DFT results

When a Si atom (bonded to 4 O at 1.60 to 1.64 Å; 3.0 Å into the amorphous SiO2 from the Si0.5Ge0.5/SiO2 interface at the channel's upper face) in a stack of HfO2/SiO2/strained-Si0.5Ge0.5(001) stack (Si in-plane lattice parameter) is calculated with HSE06 ΔSCF (remark: atoms' shifts narrowly missed their lab check; one small model of the interface; the alloy is an ordered stand-in; the frozen core made Si's shifts 12% too large in test molecules; includes this model's interface dipole), the Si 2p binding energy shift relative to the average inside the Si0.5Ge0.5 layer is 3.94 eV.